DFT results

Formula & Space group & Functional & E(VB) − E(VB−1) [eV] \\
\hline
Ga$_{2}$KCsBr$_{8}$ & #148 & r²SCAN+rVV10 & 0.00 \\